We ran r2SCAN on a Zn atom (bonded to 4 O; 3.56 Å from the defect) at an O vacancy (charge +2; the missing O was bonded to 1 In, 1 Ga and 1 Zn; nearest metals In at 2.6 Å, Zn at 2.7 Å, Zn at 2.8 Å, Ga at 2.9 Å and In at 3.1 Å) in amorphous InGaZnO₄ cooled from the melt at 270 K/ps (remark: not checked against measurements; a learned potential made the glass; includes a lasting rearrangement of the glass; without the cell's charged background, about 0.2 eV higher per unit of positive charge; with the core hole its sign may differ) and found that its ΔE_B(Zn 1s, initial state) with respect to the pristine-film Zn average is 0.01 eV and its defect-induced initial-state shift in the Zn 1s binding energy of the same atom is 0.07 eV.
We ran r2SCAN on a Zn atom (bonded to 4 O; 3.66 Å from the defect) at an O vacancy (charge 0; the missing O was bonded to 1 Ga and 2 Zn; nearest metals Zn at 1.5 Å, Ga at 1.6 Å, Zn at 1.8 Å, Zn at 3.4 Å and In at 3.6 Å) in amorphous phase of In-Ga-Zn-O with 1:1:4 cation stoichiometry (remark: not checked against measurements; a learned potential made the glass; with the core hole its sign may differ) and found that its ΔE_B(Zn 1s, initial state) with respect to the pristine-film Zn average is -0.39 eV and its defect-induced initial-state shift in the Zn 1s binding energy of the same atom is 0.01 eV.